{"compound": "aqueous conversion of [Co(C3H4N2)2(H2O)4]³⁺ (octahedral, singlet, ligand bound by 2 ring N, protonated at ring N ×2) to [Co(C3H4N2)2(H2O)4]³⁺ (octahedral, quintet, ligand bound by 2 ring N, protonated at ring N ×2)", "system": "ligand, in any protonation state: imidazole", "method": "r2SCAN-D4/SMD//B3LYP-D4 with no outer waters", "remark": "not checked against measurements", "standard Gibbs energy change at 25 °C [kJ/mol]": 72.0}
{"compound": "aqueous conversion of [Cu(C2H4NO2)(H2O)] (distorted T-shaped, singlet, ligand bound by 1 O on N and 1 carbonyl O, protonated at amide N) to [Cu(C2H4NO2)(H2O)] (linear, singlet, ligand bound by 1 amide N, protonated at O on N)", "system": "ligand, in any protonation state: acetohydroxamate", "method": "PBE0-D3(BJ)/SMD//B3LYP-D4 with no outer waters", "remark": "not checked against measurements", "standard Gibbs energy change at 25 °C [kJ/mol]": -4.4}
{"compound": "aqueous conversion of [Hf(C7H4O3)(OH)2(H2O)3] (distorted capped trigonal prismatic, singlet, ligand bound by 1 carboxyl O and 1 phenolic O) to [Hf(C7H5O3)(OH)3(H2O)] (octahedral, singlet, ligand bound by 2 carboxyl O, protonated at phenolic O)", "system": "balanced by liquid water; ligand, in any protonation state: salicylate", "method": "ωB97M-V/SMD//B3LYP-D4 with no outer waters", "remark": "not checked against measurements", "standard Gibbs energy change at 25 °C [kJ/mol]": 0.1}
{"compound": "aqueous conversion of [TaO(C5H7O2)2(OH)] (distorted octahedral, singlet, ligand bound by 4 carbonyl O) to [TaO(C5H7O2)(C5H8O2)(OH)2] (octahedral, singlet, ligand bound by 3 carbonyl O, protonated at carbonyl O)", "system": "balanced by liquid water; ligand, in any protonation state: acetylacetonate", "method": "LC-ωPBE-D3(BJ)/SMD//B3LYP-D4 with no outer waters", "remark": "not checked against measurements", "standard Gibbs energy change at 25 °C [kJ/mol]": 26.9}
{"compound": "aqueous conversion of [Ag(C10H12N2O8)(H2O)]³⁻ (roughly trigonal bipyramidal, singlet, ligand bound by 2 amine N and 2 carboxyl O) to [Ag(C10H12N2O8)]³⁻ (trigonal bipyramidal, singlet, ligand bound by 2 amine N and 3 carboxyl O)", "system": "balanced by liquid water; ligand, in any protonation state: ethylenediaminetetraacetate", "method": "r2SCAN-D4/SMD//B3LYP-D4 with no outer waters", "remark": "not checked against measurements", "standard Gibbs energy change at 25 °C [kJ/mol]": 2.7}
{"compound": "aqueous conversion of [Co(C7H6N2)(OH)(H2O)3]⁺ (trigonal bipyramidal, quartet, ligand bound by 1 ring N, protonated at ring N) to [Co(C7H5N2)(H2O)5]⁺ (octahedral, quartet, ligand bound by 1 ring N)", "system": "balanced by liquid water; ligand, in any protonation state: benzimidazole", "method": "ωB97M-V/SMD//B3LYP-D4 with 12 explicit outer waters and a learned potential's vibrations", "remark": "not checked against measurements; unsure by about 10 kJ/mol", "standard Gibbs energy change at 25 °C [kJ/mol]": 2.0}
{"compound": "the aqueous conversion of [Sn(C5H7O2)(OH)(H2O)] (seesaw, singlet, ligand bound by 2 carbonyl O) to [Sn(C5H7O2)(OH)] (trigonal pyramidal, singlet, ligand bound by 2 carbonyl O)", "system": "balanced by liquid water; ligand, in any protonation state: acetylacetonate", "method": "ωB97M-V/SMD//B3LYP-D4 with 12 explicit outer waters and a learned potential's vibrations", "remark": "not checked against measurements; unsure by about 10 kJ/mol", "standard Gibbs energy change at 25 °C [kJ/mol]": 12.0}
{"compound": "aqueous conversion of [Fe(CH2N5)2(H2O)4] (octahedral, quintet, ligand bound by 2 ring N) to [Fe(CH2N5)2(H2O)3] (trigonal bipyramidal, quintet, ligand bound by 2 ring N)", "system": "balanced by liquid water; ligand, in any protonation state: 5-aminotetrazolate", "method": "ωB97M-V/SMD//B3LYP-D4 with no outer waters", "remark": "not checked against measurements", "standard Gibbs energy change at 25 °C [kJ/mol]": 7.6}
{"compound": "aqueous conversion of [Cd(H3SiO4)2(H2O)4] (octahedral, singlet, ligand bound by 2 O, protonated at O ×6) to [Cd(H3SiO4)2(H2O)3] (trigonal bipyramidal, singlet, ligand bound by 2 O, protonated at O ×6)", "system": "balanced by liquid water; ligand, in any protonation state: silicate", "method": "r2SCAN-D4/SMD//B3LYP-D4 with no outer waters", "remark": "not checked against measurements", "standard Gibbs energy change at 25 °C [kJ/mol]": 14.9}
{"compound": "the aqueous conversion of [Ce(C4H5O6)(H2O)6]²⁺ (square antiprismatic, doublet, ligand bound by 1 alcohol OH and 1 carboxyl O, protonated at alcohol O, carboxyl O and coordinated alcohol O) to [Ce(C4H5O6)(H2O)8]²⁺ (tricapped trigonal prismatic, doublet, ligand bound by 1 carboxyl O, protonated at alcohol O ×2 and carboxyl O)", "system": "balanced by liquid water; ligand, in any protonation state: L-tartrate", "method": "r2SCAN-D4/SMD//B3LYP-D4 with no outer waters", "remark": "not checked against measurements; Ce's f orbital was held fixed, which can move it by several kJ/mol", "standard Gibbs energy change at 25 °C [kJ/mol]": 3.3}
{"compound": "aqueous conversion of [Zr(C6H10NO4)(OH)(H2O)2] (capped octahedral, singlet, ligand bound by 2 alcohol O, 1 amine N and 1 carboxyl O) to [Zr(C6H10NO4)(OH)(H2O)] (octahedral, singlet, ligand bound by 2 alcohol O, 1 amine N and 1 carboxyl O)", "system": "balanced by liquid water; ligand, in any protonation state: bicinate", "method": "ωB97M-V/SMD//B3LYP-D4 with no outer waters", "remark": "not checked against measurements", "standard Gibbs energy change at 25 °C [kJ/mol]": 3.3}
{"compound": "aqueous conversion of [WO3(C2H4NO2)2]²⁻ (distorted octahedral, singlet, ligand bound by 2 amine N and 1 carboxyl O) to [WO2(C2H4NO2)2(OH)2]²⁻ (octahedral, singlet, ligand bound by 2 amine N)", "system": "balanced by liquid water; ligand, in any protonation state: glycinate", "method": "r2SCAN-D4/SMD//B3LYP-D4 with no outer waters", "remark": "not checked against measurements", "standard Gibbs energy change at 25 °C [kJ/mol]": 27.3}